{"compound": "MnCo2Zn", "space_group": "Fm-3m", "method": "PBEsol+DMFT", "largest long-lived d-shell local moment in the paramagnetic state [Bohr magnetons]": 3.182, "maximum instantaneous local moment of a d shell [Bohr magnetons]": 3.417}